Calculated properties

Task: estimate the PET-OMAD-S (machine-learned potential) result for a neutral arsenic vacancy in orthorhombic LiAuAsCl [Pmmn, No. 59] (supercell size: 32 atoms, reference: pure elements).
Answer: formation energy 0.9 eV